{"formula": "ZrTi2", "sg": "P6/mmm", "case": "(10-10)-oriented surface, thickness t = 12.1 Å", "xc": "WC", "electronic density of states near the Fermi level (within about 0.2 eV) [states/eV per atom]": 1.426}
{"formula": "Ga2NP", "sg": "P3m1", "xc": "PW91", "electronic density of states near the Fermi level (within about 0.2 eV) [states/eV per atom]": 0.083}
{"formula": "C40 niobium disilicide", "case": "(0001)-oriented surface, thickness t = 10.9 Å", "xc": "DFT (LDA)", "electronic density of states near the Fermi level (within about 0.2 eV) [states/eV per atom]": 0.776}
{"formula": "ordered W0.6Mo0.4", "sg": "C2/m", "case": "(001)-oriented surface, thickness t = 14.9 Å", "xc": "rev-vdW-DF2", "electronic density of states near the Fermi level (within about 0.2 eV) [states/eV per atom]": 0.684}